DFT results

the reaction CH3O* → HCHO* + H* on Al/Cu-terminated θ-CuAl2(101) by optB88-vdW//rev-vdW-DF2 (remark: not checked against measurements) -> reaction energy relative to isolated adsorbed species, without coadsorbate interactions 0.68 eV
the reaction CH3OH* → CH3O* + H* on Ir(211) precovered with 1.6 acac per nm², 1.82 nm² cell, acac: acetylacetonate by rev-vdW-DF2 (remark: not checked against measurements; the layer has a lower arrangement that the search missed; the search may have missed a lower arrangement of the layer) -> reaction energy relative to isolated adsorbed species, without coadsorbate interactions -0.48 eV
HCOOH* dissociation into HCOO* + H* on the Rh(211) surface at an acac coverage of 1.7 nm⁻², 1.78 nm² cell, acac: acetylacetonate by r²SCAN+rVV10//rev-vdW-DF2 (remark: not checked against measurements; the slab's lower magnetic state isn't used) -> reaction energy relative to isolated adsorbed species, without coadsorbate interactions -1.01 eV
amorphous Si28B24N54C8H10 cell representing SiBCN with 8 at.% H, reaction B-C + CH3OH → B-OCH3 + H-C of one molecule with one B-C bond, one typical scissile bond (1.55 Å), attack at B bearing 2 N and 1 C, leaving-group C attached to 2 B and 2 Si at 99°, 111° and 118° to the scissile bond by rev-vdW-DF2 on r²SCAN+rVV10 geometries (remark: the same calculation in r2SCAN+rVV10 missed its lab check on reaction energies; the glass is a bond-switching model; this glass's gap and easiest reactions may be those of defects) -> energy of the product minus that of the free molecule plus the empty glass -0.01 eV
the reaction SiH3OC(CH3)(CHC(CH3)(O))* → acac* + SiH3* on Cu(111), acac: acetylacetonate by RPBE//rev-vdW-DF2 (remark: not checked against measurements; a lower, chelated state may have been missed) -> reaction energy relative to isolated adsorbed species, without coadsorbate interactions -0.07 eV
the reaction Ni(CH3N(CH2)CH2CH2N(CH3)CH3)* → Ni* + CH3N(CH2)CH2CH2N(CH3)CH3* on Al-terminated NiAl(100) by rev-vdW-DF2 (remark: this method puts whole depositions too far uphill) -> reaction energy relative to isolated adsorbed species, without coadsorbate interactions 0.33 eV
β-Si3N4(0001) with 6.0 NH2 and 6.0 NH per nm², etch step (*N)2(*NH)Si(CH3) + HCl(g) → (*N)2(*NH)SiCl + CH4(g) (HCl replacing CH3), 1.50 nm² cell by RPBE//r²SCAN+rVV10 (remark: not checked against measurements) -> reaction energy from separated reactants to separated products -1.26 eV, ΔE (separated reactants → adsorbed products) -1.18 eV, desorption energy E_des of the volatile product -0.08 eV
AlH3(a) → AlH2(a) + H(a) on the Al-terminated (10-11) face of Ni2Al3 by RPBE//rev-vdW-DF2 (remark: this method puts whole depositions too far uphill) -> reaction energy relative to isolated adsorbed species, without coadsorbate interactions -0.02 eV
reaction Mo(N(CH3)2)2N* → Mo(N(CH3)2)2* + N* on Mo/N-terminated β-Mo2N(001) by rev-vdW-DF2 (remark: this method puts whole depositions too far uphill) -> reaction energy relative to isolated adsorbed species, without coadsorbate interactions 0.22 eV
a-SiCN:H with 21 at.% H (modeled as Si46N32C26H28), reaction Si-H + HCl → Si-Cl + H2 of one molecule with one Si-H bond, for a single 1.5 Å bond judged typical, the attacked silicon binding hydrogen at 1.50 Å and three carbon atoms at 1.82, 1.84 and 1.88 Å, the leaving hydrogen binding 1 Si by PBE0-D3(BJ) on r²SCAN+rVV10 geometries (remark: the same calculation in r2SCAN+rVV10 missed its lab check on reaction energies; the glass is a bond-switching model; this glass's gap and easiest reactions may be those of defects) -> energy of reaction (referenced to the free gas and pristine glass, with the byproduct desorbed to the gas phase, negative when favorable) -0.74 eV
amorphous HfO2 with 6.7×10¹⁴ OH/cm², reaction O-H* + O-HfCl3* → (O)2HfCl2* + HCl (later ligand exchange; following O-H* + HfCl4 → O-HfCl3* + HCl; the grafted Hf is bonded to one O and one OH of the surface), cell cross-section 1.19 nm² parallel to the surface by RPBE//r²SCAN+rVV10 (remark: not checked against measurements; one patch of a glass that a learned potential made) -> ΔE_rxn (separated products, best site found) 0.89 eV
the reaction Si2H6* → 2 SiH3* on Ru/Si-terminated CsCl-type RuSi(110) precovered with 14.4 Si per nm², 0.97 nm² cell by optB88-vdW//rev-vdW-DF2 (remark: not checked against measurements; the surface itself rearranges) -> reaction energy relative to isolated adsorbed species, without coadsorbate interactions -0.71 eV
fluorinated (111)-oriented slab of bixbyite In2O3 with 3.4 × 10¹⁴ fluorine atoms per cm², ligand transfer F* + AlH(CH3)2 → H* + AlF(CH3)2, which hands H to a top In atom (originally bonded to 3 O and 3 F), simulation cell with a 1.78 nm² cross-section parallel to the surface by ωB97M-V//r²SCAN+rVV10 (remark: not checked against measurements) -> reaction energy from the separated reactants to the separated products -0.26 eV, ΔE_rxn (separated reactants → adsorbed products, before desorption) -1.71 eV, desorption energy of the product molecule 1.45 eV
the reaction Ta(cyclo[CCHCHCHCH])(Cp)* → Ta(Cp)* + cyclo[CCHCHCHCH]* on N-terminated ε-TaN(10-11) by optB88-vdW//rev-vdW-DF2 (remark: this method puts whole depositions too far uphill; an adsorbate's ring lies on the surface, and has nearly left its metal) -> reaction energy relative to isolated adsorbed species, without coadsorbate interactions 0.18 eV
amorphous Ta2O5 with 4.7×10¹⁴ OH/cm², reaction O-H* + O-AlEt2* → (O)2AlEt* + C2H6 (later ligand exchange; following O-H* + AlEt3 → O-AlEt2* + C2H6; the grafted Al is bonded to one O and one OH of the surface), cell cross-section 1.27 nm² parallel to the surface by r²SCAN+rVV10 (remark: not checked against measurements; one patch of a glass that a learned potential made) -> overall reaction energy, products separated -0.33 eV, ΔE_rxn (separated products, best site found) -0.81 eV, reaction energy, final state = products on the surface before desorption -0.66 eV, desorption energy E_des (gaseous product) 0.33 eV
monoclinic-phase ZrO2(-111) after hydroxylation, with 2.3 nm⁻² terminal OH, 2.3 nm⁻² bridging OH and 2.3 nm⁻² H2O, etch step *Zr + *OH + HF(g) + HF(g) → *Zr-F + HF(g) + H2O(g) (HF turning OH into H2O, with a second HF as the proton's relay), computational cell spanning 1.33 nm² in the surface plane by r²SCAN+rVV10 (remark: not checked against measurements; the product is barely a minimum) -> ΔE (separated reactants → adsorbed products) -1.85 eV, ΔE for desorbing both volatile reaction products 1.34 eV
decomposition of Ir(C2H4)* to Ir* + C2H4* on Al/Ir-terminated IrAl(110) pre-dosed with 5.9 AlCl per nm², 1.02 nm² of surface per periodic cell by rev-vdW-DF2 (remark: this method puts whole depositions too far uphill; an adsorbed state may be short-lived) -> reaction energy relative to isolated adsorbed species, without coadsorbate interactions 0.48 eV
reaction Al(N(CH3)2)(MeCp)* → Al(MeCp)* + N(CH3)2* on Al-terminated D023-ZrAl3(110) by RPBE//rev-vdW-DF2 (remark: this method puts whole depositions too far uphill) -> reaction energy relative to isolated adsorbed species, without coadsorbate interactions -0.36 eV
reaction Hf(CH3)Cp2* → Hf(CH3)(Cp)* + (Cp)* on Hf/N-terminated HfN(100) by optB88-vdW//rev-vdW-DF2 (remark: this method puts whole depositions too far uphill) -> reaction energy relative to isolated adsorbed species, without coadsorbate interactions -0.81 eV
otherwise H-terminated Ge(001)-(2×1), reaction Cl* + H* → HCl(g) (recombinative desorption) at neighbouring atoms of two dimers in one row (Ge-Cl and Si-H), cell cross-section 2.56 nm² parallel to the surface by HSE06-D3(BJ)//r²SCAN+rVV10 with a ωB97M-V cluster correction (remark: not checked against measurements) -> overall reaction energy, products separated 2.79 eV
a-C:H with a hydrogen content of 36 at.% (simulation cell C96H54), reaction C-C + HBr → C-Br + H-C of one molecule with one C-C bond, at one 1.58 Å bond picked for a low transition state, with the attacked C bonded to 4 C, and the leaving C to 1 H and 2 C at angles of 110° and 125° to the bond by r²SCAN on r²SCAN+rVV10 geometries (remark: the same calculation in r2SCAN+rVV10 missed its lab check on reaction energies; the glass is a bond-switching model) -> energy of the product minus that of the free molecule plus the empty glass 0.59 eV
hydrogen-passivated Si(100)-2×1 surface with one hydrogen atom on each dimer atom, etch step (*Si)2(*SiH)SnH + H(g) → (*Si)(*SiH)SnH2 + *Si• (H• breaking the Sn-Si back bond, from the Sn side; Sn in place of the reacting Si atom), computational cell spanning 1.18 nm² in the surface plane by HSE06-D3(BJ)//r²SCAN+rVV10 with a ωB97M-V cluster correction (remark: not checked against measurements) -> energy of reaction (infinitely separated reactants to product) -0.72 eV
amorphous carbon-doped silicon oxide (SiCOH) with a methyl/Si molar ratio of unity (represented by Si22C22O33H66), reaction Si-CH3 + CH3OH → Si-OCH3 + CH4 of one molecule with one Si-CH3 bond, attack on Si bonded to 3 O and 1 C, cleaving one 1.85 Å bond to C that carries 3 H and 1 Si, at 111°, 111° and 112° to that bond, site chosen for low product energy by rev-vdW-DF2 on r²SCAN+rVV10 geometries (remark: the same calculation in r2SCAN+rVV10 missed its lab check on reaction energies; the glass is a bond-switching model) -> energy of reaction (referenced to the free gas and pristine glass, with the byproduct desorbed to the gas phase, negative when favorable) -1.30 eV
adsorbate-free Si(001)-(2×1) strained biaxially by +1.5% in the surface plane, reaction Bi (second layer) + Si (top layer) → Bi (top layer) + Si (second layer) (direct exchange between the top two layers; the two bonded atoms swap places directly, with no adatom or vacancy to help), cell cross-section 2.44 nm² parallel to the surface by HSE06-D3(BJ)//r²SCAN+rVV10 (remark: not checked against measurements; a bare dimer is flat rather than buckled in some state; its electronic state is in doubt; on this stretched face a flat dimer may be lower) -> reaction energy (ΔE_rxn) -1.36 eV, reaction energy into the product at the optimal site identified -1.45 eV
H-elimination step cyclo[CH(CH2CH3)CH2CH2CH2CH2]* → cyclo[C(CH2CH3)CH2CH2CH2CH2]* + H* on a RuAl(110) slab with Al/Ru termination by RPBE//rev-vdW-DF2 (remark: not checked against measurements) -> reaction energy relative to isolated adsorbed species, without coadsorbate interactions 0.48 eV
glassy SiO2 of low density, reaction Si-O + H2 → Si-H + H-O of one molecule with one Si-O bond, for one representative 1.61 Å Si–O bond, attacked Si coordinated by 4 O, leaving O by 2 Si, Si–O–Si angle 146° by PBE0-D3(BJ) on r²SCAN+rVV10 geometries (remark: the same calculation in r2SCAN+rVV10 missed its lab check on reaction energies; the glass is a bond-switching model; the attacked bond doesn't fully break) -> energy of the product minus that of the free molecule plus the empty glass 1.61 eV
dissociation of adsorbed HCOOH into adsorbed CHOH and O on CH2CHCH2-precovered Mo(321) (2.7 CH2CHCH2 per nm²), 1.11 nm² of surface per periodic cell by r²SCAN+rVV10//rev-vdW-DF2 (remark: not checked against measurements) -> reaction energy relative to isolated adsorbed species, without coadsorbate interactions -0.98 eV
non-crystalline SiO2 with 1 mol of OH per 6 mol of Si (simulation cell Si36O75H6), reaction Si-OH + H2S → Si-SH + H2O of one molecule with one Si-OH bond, for cleavage of one typical Si–O bond of length 1.62 Å, Si center bound to 4 O, departing O bound to 1 H and 1 Si, Si–O–H angle 114° by PBE0-D3(BJ) on r²SCAN+rVV10 geometries (remark: the same calculation in r2SCAN+rVV10 missed its lab check on reaction energies; the glass is a bond-switching model) -> energy of reaction (referenced to the free gas and pristine glass, with the byproduct desorbed to the gas phase, negative when favorable) 0.55 eV
OH/H2O-terminated GaN(0001) in a 3:1 ratio over all outermost Ga atoms, reaction O-H* + AlMe3 → O-AlMe2* + CH4 (first ligand exchange), cell cross-section 1.05 nm² parallel to the surface by RPBE//r²SCAN+rVV10 (remark: not checked against measurements; the polar slab has an unscreened field) -> reaction energy from separated reactants to separated products -1.93 eV, overall reaction energy at the best site found, separated reactants to separated products -2.05 eV, ΔE_rxn from the separated reactants to the adsorbed products, prior to desorption -1.82 eV, desorption energy E_des (gaseous product) -0.11 eV
amorphous Zr2Al2O7, reaction Zr-O + HBr → Zr-Br + H-O of one molecule with one Zr-O bond, lowest found in a search over such bonds by r²SCAN on r²SCAN+rVV10 geometries (remark: the same calculation in r2SCAN+rVV10 missed its lab check on reaction energies; a learned potential made the glass; the search is unsure in glasses with a metal; the attacked bond doesn't fully break) -> energy of the product minus that of the free molecule plus the empty glass 0.22 eV
reaction SiH2I2* → SiHI2* + H* on Ni-terminated δ-Ni2Si(100) (axes b < a < c) precovered with 2.9 PF3 per nm², 1.05 nm² of surface per periodic cell by RPBE//rev-vdW-DF2 (remark: not checked against measurements; the layer rearranges into a higher form than its reference, and a lower one may exist; a pose with a barely broken bond is lower; an adsorbate has partly split; an adsorbed state may be short-lived; it may split as it lands) -> reaction energy relative to isolated adsorbed species, without coadsorbate interactions -0.35 eV
the reaction cyclo[CCCHCHCHCH]* → CCHCHCHCHC* on Pt(111) by r²SCAN+rVV10//rev-vdW-DF2 (remark: not checked against measurements) -> reaction energy relative to isolated adsorbed species, without coadsorbate interactions -0.22 eV